r²SCAN run on Hf4Fe2Ga5 [P2/m] finished: electric field gradient V_zz at Fe = -4.39 ×10²¹ V/m², asymmetry parameter η of the Fe EFG tensor = 0.24
r²SCAN run on Ti2VAuN [P4/mmm] finished: average volume of titanium atoms by Bader partitioning = 9.7 Å3, average volume of vanadium atoms by Bader partitioning = 10.8 Å3, average volume of gold atoms by Bader partitioning = 26.8 Å3, average volume of nitrogen atoms by Bader partitioning = 10.8 Å3
r²SCAN+rVV10 run on KNaSrBr4 [Imma] finished: theoretical band gap = 4.61 eV
r²SCAN run on BaIrSn3 [I4mm] finished: N(E_F) = 0.35 per eV per atom